When P substituting for Si (site 6 of 7) in Sn2Ge3Si7 (P3m1) (4.76% P) is calculated with r2SCAN meta-GGA, the electronic DOS in a window of about ±0.4 eV centered on the Fermi energy is 0.132 states/eV per atom.
We ran r2SCAN meta-GGA on P_Se (site 1 of 3) in trigonal Zn6S2Se3Te (P3m1, No. 156) (1 in 9) (remark: doubtful) and found that its calculated largest spacing between adjacent energy levels near the Fermi level is 1.253 eV.
We ran RPBE on the baddeleyite-type TiO2(010) surface (P21/c, No. 14) (9.7 Å film) and found that its electron affinity is 1.71 eV. In the lab, TiO2 (phase not stated) shows an electron affinity of 4.1 eV.
We ran DFT (PBEsol) on the (0001) surface of β-Si3N4 (P63/m) (7.3 Å film) and found that its calculated band gap is 1.92 eV. In experiments on bulk Si3N4 (amorphous), the band gap is 5.0 eV (298 K).
We ran DFT (PBEsol) on rhombohedral AlInAs2 (R3m, No. 160) and found that its cell parameter a is 4.161 Å and its c-axis length is 40.80 Å.
When As_Ge in monoclinic W2Ta2GeSi7 (Cm, No. 8) (1 in 4) is calculated with r2SCAN+D3(BJ)-ATM (remark: doubtful: it includes the strain energy of another functional's geometry), the ΔE_sub is -0.26 eV.
When V_Nb^0 in A15 GaNb3 (Pm-3n, No. 223) (32-atom cell, Nb-rich) is calculated with r2SCAN meta-GGA, the formation enthalpy is 1.93 eV.
When Ni2SiO4 (Fd-3m) is calculated with r2SCAN meta-GGA (remark: doubtful), the total magnetic moment per atom is 0.57 μ_B/atom.